When Ti2Pt2InSb (I-42d) is calculated with HSE06 with spin–orbit coupling, the intrinsic a-axis conductivity normalised by the relaxation time τ at 600 K is 9.4e-05 ×10¹⁸ per Ω m s, the intrinsic a-axis conductivity normalised by the relaxation time τ at 900 K is 0.0084 ×10¹⁸ per Ω m s, the intrinsic σ/τ along c at 600 K is 8.8e-05 ×10¹⁸ per Ω m s and the intrinsic σ/τ along c at 900 K is 0.0071 ×10¹⁸ per Ω m s.

We ran HSE06 on Cs8Br4Cl3 (C2/m) and found that its theoretical band-gap energy is 0.64 eV.

When Sc2FePd (P4/mmm) is calculated with r²SCAN with spin–orbit coupling, the mL(Fe) with spins along the a direction is 0.057 μB.

We ran r²SCAN+rVV10 with HSE06 band edges on Fddd TiSi2(010) on P21/c Bi2O3(10-1) (remark: this method failed a lab check: a barrier's change between two metals on one substrate) and found that its electron injection barrier is 0.84 eV.

When Ca6Ge2N (Fm-3m) is calculated with r2SCAN, the mean atomic volume is 24.8 Å³ per atom.

We ran r2SCAN on AgIn17Ga11 (Cm) and found that its E_above_hull is 65 meV per atom.

When MnPtCuZn (F-43m) is calculated with r²SCAN with spin–orbit coupling, the orbital magnetic moment of manganese with spins along [1 −1 1] is 0.014 μB, the orbital magnetic moment of platinum with spins along [1 −1 1] is 0.022 μB and the orbital magnetic moment of manganese with spins along [110] is 0.024 μB.

When SrAg2SiSeS3 (P1) is calculated with r2SCAN, the root-mean-square displacement of Ag along one axis at 0 K is 0.054 Å, the root-mean-square displacement of Sr along one axis at 0 K is 0.051 Å, the root-mean-square displacement of Si along one axis at 0 K is 0.049 Å, the root-mean-square displacement of Se along one axis at 0 K is 0.046 Å and the root-mean-square displacement of S along one axis at 0 K is 0.056 Å.

When H vacancy in SrNH (Pnma) (in the growth that favours it most) is calculated with r²SCAN with HSE06 band edges, the defect formation energy at the valence band maximum (q = +3) is -2.00 eV, the defect formation energy at the valence band maximum (q = +2) is -0.99 eV, the defect formation energy at the valence band maximum (q = +1) is 0.80 eV, the defect formation energy at the valence band maximum (q = 0) is 1.23 eV and the defect formation energy at the valence band maximum (q = -1) is 2.40 eV.

When Cd5TeS4 (R3m) is calculated with r²SCAN+rVV10, the vib. free energy (200 K) is -3 meV per atom.

We ran HSE06 on Ta on In's site in amorphous InGaZnO4 (mean over sites) (remark: this method failed its lab check; a learned potential made the glass; only 1 of 6 sites gave a value) and found that its (0/+) charge transition level below the CBM is -0.02 eV.

When Sr4Fe3MoO12 (Im-3m) is calculated with r²SCAN with spin–orbit coupling, the magnetocrystalline anisotropy constant is 0.13 MJ/m³ and the magnetic anisotropy energy (MAE) is 0.063 meV per magnetic atom.